HSE06 hybrid DFT gives sodium lithium gold fluoride (NaLiAu2F8) [C2/m] (+1.2% biaxial strain in the (001) plane) a lattice constant a of 9.445 Å, a lattice constant b of 6.671 Å, a lattice constant c of 7.259 Å, a density of 5.307 g/cm³, a mean distance to the nearest neighbour of 1.945 Å and a shortest distance from F to its first shell of neighbours of 1.910 Å.
r2SCAN meta-GGA gives magnesium zinc oxide (MgZnO2) [P4/nmm] (at 4.5 GPa) a lattice constant a of 2.975 Å, a lattice constant c of 8.413 Å, a density of 5.429 g/cm³, a mean distance to the nearest neighbour of 2.084 Å, a shortest distance from Zn to its first shell of neighbours of 2.103 Å and a longest distance from Zn to its first shell of neighbours of 2.132 Å.
r2SCAN meta-GGA predicts that Ga7P3As3Sb [R3m] has a lattice constant a of 3.988 Å, a lattice constant c of 68.49 Å, a density of 4.898 g/cm³, a mean distance to the nearest neighbour of 2.411 Å, a shortest distance from Ga to its first shell of neighbours of 2.348 Å and a longest distance from Ga to its first shell of neighbours of 2.635 Å.
r2SCAN meta-GGA gives sodium yttrium bismuth oxide (Na2YBiO4) [P2/m] (at 5 GPa) a lattice constant a of 5.723 Å, a lattice constant b of 3.407 Å, a lattice constant c of 5.943 Å, a density of 6.222 g/cm³, a mean distance to the nearest neighbour of 2.332 Å and a shortest distance from Bi to its first shell of neighbours of 2.368 Å.
r2SCAN meta-GGA predicts that scandium niobium silicide (ScNb2Si2) [P4/mbm] has a lattice constant a of 6.896 Å, a lattice constant c of 3.456 Å, a density of 5.798 g/cm³ and a mean distance to the nearest neighbour of 2.579 Å.
r2SCAN meta-GGA gives strontium silver lead chloride (SrAg2PbCl6) [R-3] (at 4.5 GPa) a lattice constant a of 6.650 Å, a lattice constant c of 19.63 Å, a density of 4.793 g/cm³, a mean distance to the nearest neighbour of 2.695 Å, a shortest distance from Cl to its first shell of neighbours of 2.666 Å and a longest distance from Cl to its first shell of neighbours of 2.815 Å.
r2SCAN meta-GGA gives Nb4Ni intermetallic [Fmmm] a lattice constant a of 3.421 Å, a lattice constant b of 4.312 Å, a lattice constant c of 22.32 Å, a density of 8.680 g/cm³ and a mean distance to the nearest neighbour of 2.652 Å.
When unstrained KCoO2 (tetragonal, P4/nmm) is measured, a = 3.81, c = 7.91 Å (powder diffraction) and the density is 3.65 g/cm³ (powder, directly measured, not X-ray density). HSE06 hybrid DFT gives potassium cobalt oxide (KCoO2) [P4/nmm] (-1% biaxial strain in the (001) plane) (remark: not the ground state) a lattice constant a of 3.768 Å, a lattice constant c of 8.076 Å, a density of 3.767 g/cm³, a mean distance to the nearest neighbour of 2.039 Å, a shortest distance from O to its first shell of neighbours of 1.722 Å and a longest distance from O to its first shell of neighbours of 2.029 Å.